| Formula | Symmetry | System | Functional | Remark | Result |
|---|---|---|---|---|---|
| TaWGeSi3 | P4mm | -0.8% biaxial strain in the (100) plane | PET-MAD-S 1.6 (machine-learned potential) | - | lowest optical-branch frequency at the BZ center (negative for an imaginary mode) 132.9 cm-1 |
| CdSc2ZrO | P4/mmm | - | LDA | - | elastic stiffness coefficient c33 274.6 GPa; elastic stiffness coefficient c44 69.99 GPa; Poisson's ratio ν_H in the Hill approximation 0.247; longitudinal acoustic velocity (polycrystalline average) 6.180 km s⁻¹; polycrystalline transverse sound velocity 3.582 km s⁻¹; Debye temperature (elastic) 464.2 K |
| Cu5Ge | C2/m | - | r2SCAN+SOC | - | V/N 12.0 A^3/atom |
| orthorhombic Ca₂CuO₃ | Immm | - | WC | - | electronic density of states near the Fermi level (within about 0.4 eV) 0.136 states/eV per atom |
| FrAg3S2 | P-3m1 | - | PBEsol | - | lowest optical-branch frequency at the BZ center (negative for an imaginary mode) 39.77 cm-1; average ε_∞ 4.923; mean long-wavelength refractive index 2.219; birefringence Δn (n_e − n_o) -0.406 |
| orthorhombic Al₅PAsSb₃ | Imm2 | - | N12 | - | calculated direct band gap 1.054 eV |
| RbKCa2P2 | P4mm | - | vdW-DF3-opt2 | doubtful: it includes the strain energy of another functional's geometry | formation energy from the elements -0.85 eV atom⁻¹ |
| rhombohedral CdHfN₂ | R3̄m | - | GAM | - | bulk modulus B_0 157 GPa |
| rhombohedral MgSn₅ | R32 | - | LDA | - | electronic density of states near the Fermi level (within about 0.2 eV) 0.516 states/eV per atom |
| hexagonal Cu₂InGaO₄ | P6̄m2 | - | r2SCAN | doubtful: two programs disagree under PBEsol | hole eff. mass (directional harmonic avg.) 3.188 mₑ |
| rhombohedral ordered Mg₀.₅Cd₀.₅O | R3̄m | +1% isotropic strain within the (0001) plane | MS2 | - | V/N 11.3 A^3/atom |
| La2PtAl3 | R-3m | at 1 GPa | PBEsol | - | V/N 20.4 A^3/atom |